Simulation summary

- ordered InTe<sub>0.5</sub>Se<sub>0.5</sub>, two-dimensional crystal: r2SCAN+D3(BJ) (remark: doubtful) VBM depth below vacuum 5.87 eV
- ordered In<sub>0.75</sub>Ga<sub>0.25</sub>Se<sub>0.75</sub>S<sub>0.25</sub>, two-dimensional crystal, under an in-plane biaxial strain of -2.4%: vdW-DF2 (remark: doubtful) VBM depth below vacuum 6.10 eV
- GST124, two-dimensional crystal: SCAN VBM depth below vacuum 5.01 eV
- ordered Mo<sub>0.25</sub>W<sub>0.75</sub>S<sub>2</sub>, two-dimensional crystal: GGA-PBE VBM depth below vacuum 5.65 eV
- GaIn<sub>2</sub>SSe<sub>2</sub>, two-dimensional crystal, +1.5% uniaxial strain along the shortest lattice vector, other dimensions fixed: GGA-PBEsol VBM depth below vacuum 6.01 eV
- gallium oxychloride, two-dimensional crystal: RPBE VBM depth below vacuum 8.04 eV
- Bi<sub>4</sub>Sb<sub>2</sub>Te<sub>9</sub>, two-dimensional crystal: r2SCAN+D3(BJ) (remark: doubtful) VBM depth below vacuum 5.31 eV
- AsClMgZn, two-dimensional crystal, under an in-plane biaxial strain of +1%: PBEsol+D3(BJ) (remark: doubtful) VBM depth below vacuum 5.13 eV